According to HSE06-D3(BJ)//r²SCAN+rVV10, tetrakis(dimethylamido)molybdenum adsorbed on a full inhibitor layer of acetic acid (bound by AcOH + NH2* → C2H3O2* + NH3; 4.3 per nm²), less one molecule per cell, on a-Si3N4 with an areal density of 4.3 per nm² for NH2 and 4.3 per nm² for NH (1.16 nm² supercell) (remark: not checked against measurements; one patch of a glass that a learned potential made; the slab has a lower form) has a ΔE_ads for the molecularly adsorbed state (negative = stable) of -0.85 eV.

According to r²SCAN+rVV10, PH3 adsorbed on amorphous HfO2 surface with an OH density of 6.7 nm⁻² (1.19 nm² supercell) (remark: not checked against measurements; one patch of a glass that a learned potential made) has a ΔE_ads for the molecularly adsorbed state (negative = stable) of -0.59 eV.